DFT results

TiNF (I41md) was studied in r²SCAN+D4, where its average volume per atom equals 12.3 A^3/atom.
ZnCaN (P4/nmm) was studied in r2SCAN meta-GGA (remark: the magnetic order is undecided), where its total magnetic moment per atom equals 0.05 Bohr magnetons per atom.